Calculated properties

1. GaF3(01-12) (5-fold-coordinated site), reaction Ga* + 3 F* + 2 CF3COOH(g) → Ga vacancy + GaF(CF3COO)2(g) + 2 HF(g) at a top Ga atom (originally bonded to 5 F), 2.01 nm² cell: HSE06-D3(BJ)//r2SCAN+rVV10 (remark: r2SCAN+rVV10 missed its lab check on which materials etch) overall reaction energy, normalized per atom removed 3.86 eV
2. AlSb (space group F-43m) doped with 5.4×10²⁰ cm⁻³ C occupying 3.12% of the Sb sublattice, periodic array of neutral dopants, at the undoped r2SCAN+rVV10 lattice, no spin-orbit coupling: HSE06 on r2SCAN geometries (remark: this method missed its lab check) hole optical mass 0.419 m_e, unscreened Drude plasma energy 1.33 eV
3. rutile-phase SnO2(110), clean, band of the Sn-Cl stretch of Cl bonded to Sn (one mode per cell) at the reacting site after the step HfCl4 → HfCl3* + Cl*, 1.3 nm² cell: PBEsol (remark: such values missed their lab check in r2SCAN+rVV10; the product may have lower forms; less sure, as it couples to atoms that were held) wave number (harmonic) 342 cm^-1
4. amorphous gallium-zinc oxide (1:5 Ga:Zn), Zn atom (bonded to 4 O; 3.91 Å from the defect) at an O vacancy (charge +2; the missing O was bonded to 4 Zn; nearest metals Zn at 2.1 Å, Zn at 2.6 Å, Zn at 2.7 Å, Zn at 2.8 Å and Zn at 3.4 Å): r2SCAN (remark: not checked against measurements; a learned potential made the glass; without the cell's charged background, about 0.2 eV higher per unit of positive charge; with the core hole its sign may differ) ΔE_B(Zn 1s, initial state) with respect to the pristine-film Zn average -0.04 eV, defect-induced initial-state shift in the Zn 1s binding energy of the same atom 0.07 eV
5. am-Ga2O3, O atom (bonded to 3 Ga at 1.86 to 2.00 Å), defect-free, quenched sample 7: LAK on r2SCAN geometries (remark: such values missed their lab check; a learned potential made the glass) ¹⁷O quadrupole coupling C_Q (eQV_zz/h) 5.98 MHz
6. β-Si3N4(0001) with 6.0 NH2 and 6.0 NH per nm², reaction N-H* + VCl4 → N-VCl3* + HCl (first ligand exchange), 1.50 nm² cell: RPBE//r2SCAN+rVV10 (remark: r2SCAN+rVV10 missed its lab check on barriers; a lower path may exist) activation energy from the adsorbed state 1.06 eV, saddle-point energy relative to the separated reactants 1.31 eV, overall barrier height, largest energy difference between any state and a later, higher one, counting desorption 1.31 eV
7. diamond-cubic Ge [Fd-3m], As–As complex (AsGe–AsGe), in its lowest form at each charge: DD-r2SCAN minimum principal component of the elastic dipole tensor for q = 0 (positive = expansive) 0.4 eV, intermediate eigenvalue of the elastic dipole tensor in charge state 0 (positive for lattice expansion) 0.4 eV, largest eigenvalue of the defect force-dipole tensor at charge 0 (positive when the defect expands the lattice) 7.6 eV
8. rock-salt MgO, substitutional Fe on the Mg site (FeMg), charge -1, spin 3/2, about D2h symmetry, nucleus: O with 5 Mg at 2.01 to 2.09 Å and 1 Fe at 2.22 Å, 2.22 Å from the atom with the most spin, mean of 2 alike: HSE06 ¹⁷O A_iso -10.3 MHz, anisotropic ¹⁷O hyperfine coupling constant b (A∥ = a + 2b) -1.39 MHz, ¹⁷O NQCC 0.41 MHz, electric field gradient asymmetry parameter 0.25, net unpaired spin inside the atomic Voronoi polyhedron 0.029 electrons, site-projected net spin of s character (PAW sphere) 0.003 electrons
9. amorphous gallium-zinc oxide (5:1 Ga:Zn), Ga atom (neighbours O at 1.83, 1.85 and 1.90 Å; H at 1.56 Å; nearest metal Ga at 2.94 Å; 1.56 Å from the defect) at an O vacancy holding one H (charge +1; as H on metal; the missing O was bonded to 2 Ga and 1 Zn; nearest metals Ga at 1.7 Å, Zn at 2.0 Å, Ga at 2.5 Å, Ga at 2.8 Å and Ga at 3.2 Å): r2SCAN (remark: such values missed their lab check; a learned potential made the glass; the sign means little, as η is near 1) ⁷¹Ga QCC (C_Q) -16.2 MHz, quadrupolar asymmetry parameter η_Q 0.93
10. non-crystalline In–Ga–Zn oxide with [In]:[Ga]:[Zn] = 1:4:1, Ga atom (bonded to 4 O; 3.96 Å from the defect) at interstitial H (charge -1; as a hydroxyl; nearest metals Ga at 2.4 Å, In at 2.7 Å, Ga at 3.0 Å, Ga at 3.3 Å and Ga at 3.4 Å): r2SCAN (remark: not checked against measurements; a learned potential made the glass; metals trap two of the electrons, and in HSE06 such forms are almost never as stable as charge +1; includes a lasting rearrangement of the glass; without the cell's charged background, about 0.2 eV higher per unit of positive charge; with the core hole its sign may differ) ΔE_B(Ga 1s, initial state) with respect to the pristine-film Ga average -0.23 eV, defect-induced initial-state shift in the Ga 1s binding energy of the same atom 0.00 eV
11. bare (10-10) face of AlN, N atom (bonded to 2 C and Si, and to Al of the surface) of intact adsorbed SiH3(NiPr2), coverage 1.08 per nm²: PBEsol ΔSCF on r2SCAN+rVV10 geometries (remark: its lab check passed, but had no case like this; at best metastable, as a reacted form is lower) N 1s BE (vs. E_vac of the adsorbate-free surface, one-point calibration to experiment) 404.90 eV, nitrogen 1s core-electron binding energy shift (ΔCEBE) from the same level in the substrate 3.55 eV
12. V_O near the interface of orthorhombic HfO2 with its (100) face on amorphous SiO2, 1.9 Å into the amorphous SiO2 from interface 1, total charge 0, reaction: Si-Si + H2O → Si-OH + H-Si: r2SCAN (remark: one path at one site in one model; the bonds that change differ from those named; not checked against measurements) IS energy referenced to the separated reactants, neutral site and gas-phase H2O -0.78 eV, energy at the top of the minimum-energy path relative to the unreacted neutral site and isolated H2O 1.40 eV, final-state energy relative to the isolated neutral site and gas-phase H2O -0.31 eV